Simulation summary

Q: What does SevenNet-0 (machine-learned potential) give for rhombohedral CdF6Ir (space group R-3, rhombohedral)?
A: The elastic stiffness c44 is 20.31 GPa, the Poisson's ratio (Voigt–Reuss–Hill average) is 0.203, the longitudinal sound speed in the polycrystalline material is 2.418 km/s, the isotropic aggregate V_S is 1.477 km/s and the Debye characteristic temperature from elastic data is 194.5 K.

Task: estimate the MACE-MPA-0 (machine-learned potential) result for tetragonal Mo4Ru3 (space group I4/mmm, tetragonal) (remark: doubtful: it relaxed to a cell whose proportions differ from the given one's by over 8%).
Answer: elastic stiffness c44 55.37 GPa, Poisson's ratio (Voigt–Reuss–Hill average) 0.439, longitudinal sound speed in the polycrystalline material 5.345 km/s, isotropic aggregate V_S 1.767 km/s and Debye characteristic temperature from elastic data 243.0 K

Q: What does SevenNet-l3i5 (machine-learned potential) give for trigonal BeCd5Se6 (space group P3m1, trigonal)?
A: The elastic stiffness c44 is 12.58 GPa, the Poisson's ratio (Voigt–Reuss–Hill average) is 0.385, the longitudinal sound speed in the polycrystalline material is 3.466 km/s, the isotropic aggregate V_S is 1.501 km/s and the Debye characteristic temperature from elastic data is 166.3 K.

Q: What does SevenNet-l3i5 (machine-learned potential) give for tetragonal ordered W0.5Mo0.5Ru (space group P4/mmm, tetragonal)?
A: The elastic stiffness c44 is 109.5 GPa, the Poisson's ratio (Voigt–Reuss–Hill average) is 0.386, the longitudinal sound speed in the polycrystalline material is 5.197 km/s, the isotropic aggregate V_S is 2.240 km/s and the Debye characteristic temperature from elastic data is 305.7 K.

Q: What does MACE-MPA-0 (machine-learned potential) give for CsTlHg2Sb2 (space group P-3m1)?
A: The elastic stiffness c44 is 10.12 GPa, the Poisson's ratio (Voigt–Reuss–Hill average) is 0.275, the longitudinal sound speed in the polycrystalline material is 2.183 km/s, the isotropic aggregate V_S is 1.215 km/s and the Debye characteristic temperature from elastic data is 120.5 K.

Q: What does SevenNet-l3i5 (machine-learned potential) give for tetragonal AgCu5Ni2 (space group I4/mmm, tetragonal)?
A: The elastic stiffness c44 is 80.55 GPa, the Poisson's ratio (Voigt–Reuss–Hill average) is 0.348, the longitudinal sound speed in the polycrystalline material is 4.967 km/s, the isotropic aggregate V_S is 2.397 km/s and the Debye characteristic temperature from elastic data is 348.0 K.

Q: What does SevenNet-l3i5 (machine-learned potential) give for rhombohedral ordered Cd0.8Zn0.2Se0.2Te0.8 (space group R3m, rhombohedral)?
A: The elastic stiffness c44 is 11.50 GPa, the Poisson's ratio (Voigt–Reuss–Hill average) is 0.338, the longitudinal sound speed in the polycrystalline material is 3.160 km/s, the isotropic aggregate V_S is 1.565 km/s and the Debye characteristic temperature from elastic data is 161.9 K.

Q: What does PET-OMAD-S (machine-learned potential) give for trigonal Al3Ga3P4Sb2 (space group P3m1, trigonal) (in the unit cell of Ga3Al3P4As2)?
A: The elastic stiffness c44 is 30.06 GPa, the Poisson's ratio (Voigt–Reuss–Hill average) is 0.349, the longitudinal sound speed in the polycrystalline material is 5.609 km/s, the isotropic aggregate V_S is 2.698 km/s and the Debye characteristic temperature from elastic data is 326.8 K.

Q: What does DFT (PBEsol) give for LiYbAu2P2 (space group P-3m1)?
A: The elastic stiffness c44 is 21.60 GPa, the Poisson's ratio (Voigt–Reuss–Hill average) is 0.331, the longitudinal sound speed in the polycrystalline material is 3.007 km/s, the isotropic aggregate V_S is 1.512 km/s and the Debye characteristic temperature from elastic data is 195.3 K.

Q: What does SevenNet-0 (machine-learned potential) give for rhombohedral O3SiZn (space group R3c, rhombohedral)?
A: The elastic stiffness c44 is 103.5 GPa, the Poisson's ratio (Voigt–Reuss–Hill average) is 0.268, the longitudinal sound speed in the polycrystalline material is 8.307 km/s, the isotropic aggregate V_S is 4.678 km/s and the Debye characteristic temperature from elastic data is 753.0 K.

Task: estimate the MACE-MPA-0 (machine-learned potential) result for tetragonal AlCuV (space group I4mm, tetragonal).
Answer: elastic stiffness c44 116.4 GPa, Poisson's ratio (Voigt–Reuss–Hill average) 0.336, longitudinal sound speed in the polycrystalline material 6.071 km/s, isotropic aggregate V_S 3.018 km/s and Debye characteristic temperature from elastic data 428.9 K

Q: What does HSE06 hybrid DFT give for cubic KRbSeZn (space group F-43m, cubic)?
A: The elastic stiffness c44 is 10.14 GPa, the Poisson's ratio (Voigt–Reuss–Hill average) is 0.267, the longitudinal sound speed in the polycrystalline material is 2.869 km/s, the isotropic aggregate V_S is 1.618 km/s and the Debye characteristic temperature from elastic data is 166.1 K.

Q: What does PET-OMat-S (machine-learned potential) give for tetragonal CrIr2Rh (space group P4/mmm, tetragonal)?
A: The elastic stiffness c44 is 238.9 GPa, the Poisson's ratio (Voigt–Reuss–Hill average) is 0.224, the longitudinal sound speed in the polycrystalline material is 5.715 km/s, the isotropic aggregate V_S is 3.408 km/s and the Debye characteristic temperature from elastic data is 468.2 K.

Q: What does PET-OMat-S (machine-learned potential) give for trigonal C4SiTa2V (space group P3m1, trigonal)?
A: The elastic stiffness c44 is 39.25 GPa, the Poisson's ratio (Voigt–Reuss–Hill average) is 0.365, the longitudinal sound speed in the polycrystalline material is 5.777 km/s, the isotropic aggregate V_S is 2.665 km/s and the Debye characteristic temperature from elastic data is 383.7 K.

Q: What does MACE-MPA-0 (machine-learned potential) give for Ir5Ag (space group P4/mmm)?
A: The elastic stiffness c44 is 85.56 GPa, the Poisson's ratio (Voigt–Reuss–Hill average) is 0.312, the longitudinal sound speed in the polycrystalline material is 4.632 km/s, the isotropic aggregate V_S is 2.421 km/s and the Debye characteristic temperature from elastic data is 327.5 K.

Task: estimate the BLYP result for cubic PTi (space group Fm-3m, cubic) (in the unit cell of ScP).
Answer: elastic stiffness c44 47.66 GPa, Poisson's ratio (Voigt–Reuss–Hill average) 0.161, longitudinal sound speed in the polycrystalline material 5.732 km/s, isotropic aggregate V_S 3.643 km/s and Debye characteristic temperature from elastic data 441.9 K

Q: What does BEEF-vdW give for rhombohedral HI2K (space group R-3m, rhombohedral)?
A: The elastic stiffness c44 is -0.19 GPa.

Q: What does SevenNet-l3i5 (machine-learned potential) give for tetragonal Cu3FeNi3Pd (space group P4mm, tetragonal)?
A: The elastic stiffness c44 is 90.71 GPa, the Poisson's ratio (Voigt–Reuss–Hill average) is 0.350, the longitudinal sound speed in the polycrystalline material is 4.619 km/s, the isotropic aggregate V_S is 2.221 km/s and the Debye characteristic temperature from elastic data is 325.6 K.

Task: estimate the SevenNet-0 (machine-learned potential) result for CdNiC2O6 (space group R-3).
Answer: elastic stiffness c44 29.98 GPa, Poisson's ratio (Voigt–Reuss–Hill average) 0.342, longitudinal sound speed in the polycrystalline material 5.680 km/s, isotropic aggregate V_S 2.786 km/s and Debye characteristic temperature from elastic data 424.4 K

Q: What does SevenNet-l3i5 (machine-learned potential) give for tetragonal AlLiNi2 (space group P4/mmm, tetragonal)?
A: The elastic stiffness c44 is 79.68 GPa and the Poisson's ratio (Voigt–Reuss–Hill average) is 0.336.

Task: estimate the PET-OMat-S (machine-learned potential) result for trigonal Co7Cu5 (space group P3m1, trigonal).
Answer: elastic stiffness c44 53.31 GPa, Poisson's ratio (Voigt–Reuss–Hill average) 0.315, longitudinal sound speed in the polycrystalline material 5.330 km/s, isotropic aggregate V_S 2.771 km/s and Debye characteristic temperature from elastic data 412.3 K

Task: estimate the r2SCAN meta-GGA result for cubic Pt3Ru (space group Pm-3m, cubic).
Answer: elastic stiffness c44 138.1 GPa, Poisson's ratio (Voigt–Reuss–Hill average) 0.329, longitudinal sound speed in the polycrystalline material 4.776 km/s, isotropic aggregate V_S 2.412 km/s and Debye characteristic temperature from elastic data 327.3 K

Task: estimate the BEEF-vdW result for trigonal ordered In0.5Al0.5P0.5Sb0.5 (space group P3m1, trigonal) (in the unit cell of InGaPSb).
Answer: elastic stiffness c44 21.91 GPa, Poisson's ratio (Voigt–Reuss–Hill average) 0.267, longitudinal sound speed in the polycrystalline material 4.521 km/s, isotropic aggregate V_S 2.547 km/s and Debye characteristic temperature from elastic data 275.8 K

Q: What does DFT (PBEsol) give for cubic Ca6Cr2O (space group Fm-3m, cubic) (remark: not the ground state)?
A: The elastic stiffness c44 is 25.63 GPa, the maximum local spin moment is 4.426 Bohr magnetons, the Poisson's ratio (Voigt–Reuss–Hill average) is 0.289, the longitudinal sound speed in the polycrystalline material is 4.669 km/s, the isotropic aggregate V_S is 2.546 km/s and the Debye characteristic temperature from elastic data is 281.8 K.